Calculated properties

Formula, Space group, Case, Method, Remark, Electronic density of states at the Fermi level N(EF) [states/eV per atom]
rhombohedral Ga2S3, "R-3c, No. 167", using the In2S3 cell parameters, DFT-PBEsol, -, 0.021
tetragonal Ru3Rh2Al5, "P4/mmm, No. 123", (100)-plane biaxial strain: -2%, vdW-DF-cx, "doubtful: the k-mesh, or the interpolation on it, may be too coarse", 0.555